The Ga–P complex (Ga_{Si}–P_{Ge}) in zinc-blende Si0.5Ge0.5 (chemically ordered alloy, defect charge 0, point group C_3v) was studied in HSE06 at r²SCAN's lattice, where its average distance between the defect P and its 3 neighbouring Si atoms in a supercell of 64 lattice sites sampled at a single k-point equals 2.331 Å.